First-principles data

Within r2SCAN+rVV10, orthorhombic calcium metaborate (Cccm, orthorhombic) is found to have a formation energy of -2.87 eV per atom. In the lab, CaB2O4 (Pbcn) shows a formation enthalpy of -2031 kJ/mol, or -3.0071 eV/atom (298 K).
Within PBEsol+D3(BJ), orthorhombic In3As2N (Cmc21, orthorhombic) (remark: doubtful: it includes the strain energy of another functional's geometry) is found to have a formation energy of -0.12 eV per atom.
Within vdW-DF2, Mg3CdGe8 (R-3m) is found to have a formation energy of 0.04 eV per atom.
Within SevenNet-0 (machine-learned potential), monoclinic Hg3SSeTe (Cm, monoclinic) is found to have a formation energy of -0.17 eV per atom.
Within LDA, tetragonal MoCo4Rh2Ga (P4/mmm, tetragonal) (remark: doubtful: it includes the strain energy of another functional's geometry) is found to have a formation energy of -0.17 eV per atom.
orthorhombic Sr3Ga2SnPb (Imm2, orthorhombic) was studied in MS-PBEl, where its formation energy equals -0.59 eV per atom.
Within HSE06, tetragonal SrCaS6 (P-4, tetragonal) is found to have a formation energy of -1.03 eV per atom.
Within HSE06, orthorhombic NbTaW2Si2 (Fmm2, orthorhombic) is found to have a formation energy of -0.40 eV per atom.
tetragonal LiSr2CuO4 (P4/mmm, tetragonal) was studied in HSE06, where its formation energy equals -1.94 eV per atom.
orthorhombic CsLuScF7 (Amm2, orthorhombic) was studied in TPSS (remark: doubtful: it includes the strain energy of another functional's geometry), where its formation energy equals -3.79 eV per atom.
cubic dizinc titanate (Fd-3m, cubic) was studied in r²SCAN, where its formation energy equals -2.32 eV per atom. Measurements on it find a formation enthalpy of -1652.1 kJ/mol (spinel, 298.15 K).
tetragonal ZrAl (P4/mmm, tetragonal) was studied in PBEsol, where its formation energy equals -0.46 eV per atom. In the lab, ZrAl (Cmcm) shows a formation enthalpy of -85 kJ/mol.
Ba2SrZn2 (P-3m1) was studied in AM05, where its formation energy equals -0.03 eV per atom.
Within r²SCAN, ScAg2Sb (P4/mmm) is found to have a formation energy of -0.40 eV per atom.
Within r2SCAN+rVV10, WMoIrCo (Pmmm) is found to have a formation energy of -0.06 eV per atom.
Within r²SCAN, Mg4LaY (F-43m) is found to have a formation energy of -0.13 eV per atom.
tetragonal Ba2SrMg (P4/mmm, tetragonal) was studied in PET-MAD-S 1.6 (machine-learned potential), where its formation energy equals -0.02 eV per atom.
trigonal AlGeP (P3m1, trigonal) was studied in PET-MAD-S 1.6 (machine-learned potential), where its formation energy equals -0.43 eV per atom.
Within HSE06, hexagonal K2Ag2SeTe (P-6m2, hexagonal) (remark: doubtful: it includes the strain energy of another functional's geometry) is found to have a formation energy of -0.78 eV per atom.
rhombohedral LaNiCuZn (R3m, rhombohedral) was studied in LDA, where its formation energy equals -0.28 eV per atom.
Sb4S4I3Cl (Cm) was studied in r2SCAN+rVV10+SOC (remark: doubtful: it includes the strain energy of another functional's geometry), where its formation energy equals -0.48 eV per atom.
Within HSE06, monoclinic Ag2GaAl2 (P2/m, monoclinic) (remark: doubtful: it includes the strain energy of another functional's geometry) is found to have a formation energy of 0.10 eV per atom.
Within HSE06, tetragonal SrLa2S2F4 (I4/mmm, tetragonal) is found to have a formation energy of -3.58 eV per atom.
Within r²SCAN, monoclinic MgSn2HgSe4 (P2/m, monoclinic) is found to have a formation energy of -0.56 eV per atom.